Task: estimate the HSE06 result for Y4Ga2O (I4/mmm).
Answer: volume per atom 23.2 Å3/atom

Task: estimate the HISS result for In5GaAs2Sb4 (C2) (+1.5% biaxial strain in the (001) plane).
Answer: volume per atom 31.6 Å3/atom

Task: estimate the LDA result for Na2LaBiTeS3 (Pm) (+1% uniaxial strain along [001]).
Answer: volume per atom 25.6 Å3/atom

Task: estimate the PBEsol result for Fe5SiAs (P4/mmm).
Answer: volume per atom 11.9 Å3/atom